Simulation summary

According to DFT-r2SCAN, K2B2Se3O10 [Pnma, #62] has a splitting of the top two valence bands of 0.00 eV. At the DFT-r2SCAN level, BaYF5 [C2/c, #15] shows a splitting of the top two valence bands of 0.06 eV. At the r²SCAN+rVV10 level, Cs2Li2TiS4 [P4_2/mcm, #132] shows a splitting of the top two valence bands of 0.14 eV. According to DFT-r2SCAN, K2Pb(OH)6 [R-3] has a splitting of the top two valence bands of 0.00 eV.